First-principles data

RS-DDH predicts that HfZn2O4 (No. 227) has a theoretical smallest valence-to-conduction band gap at the same k-point of 4.994 eV.

PBEsol+U predicts that Co2P2SeS (No. 4) has an incompressibility of 158 GPa.